Simulation summary

Q: What does r²SCAN molecular dynamics give for one impact of a neutral 15 eV Ar atom on self-supported h-BN sheet one atomic layer thick (incident along the normal, on a line that passes 0.71 Å from B at the top and 0.73 Å from N at the top, slab at 0 K, depths below the host's highest atom, negative above it) (remark: one trajectory, not a mean)?
A: The distance from the projectile to its nearest atom (at 95.3 fs) is 2.84 Å and the distance from the projectile to its nearest atom (at 122.4 fs) is 3.91 Å.

Q: What does r²SCAN molecular dynamics give for one impact of a neutral 50 eV Ar atom on bare (110) face of W (incident at 55° from the normal, on a line that passes 1.26 Å from W at the top and 1.01 Å from W at the top, slab at 0 K, depths below the host's highest atom, negative above it) (remark: one trajectory, not a mean)?
A: The distance from the projectile to its nearest atom (at 74.8 fs) is 4.61 Å.